ordered Hf0.5Zr0.5O2 [Pc], complex of aluminum incorporated on the zirconium sublattice and aluminum incorporated on the zirconium sublattice (Al_Zr–Al_Zr), polar orthorhombic phase, Hf and Zr in alternate (001) planes, charge -1, spin 1/2, about C1 symmetry, nucleus: O with 1 Al at 1.87 Å and 1 Hf at 2.21 Å, with the most spin by HSE (remark: this charge is never the stable one) -> principal ¹⁷O hyperfine value (smallest in size) 67.0 MHz, principal ¹⁷O hyperfine value (middle in size) 67.5 MHz, principal ¹⁷O hyperfine value (largest in size) -281 MHz, core-polarization part of the isotropic ¹⁷O hyperfine coupling 99.4 MHz